Computed values

formula; space group; theory; formation enthalpy [eV atom⁻¹]
F6 Fe2 Li1; P42nm, No. 102; r²SCAN+U; -2.74
As1 Ca2 Na1 S4 Y2; C2/m, No. 12; r²SCAN+rVV10; -2.19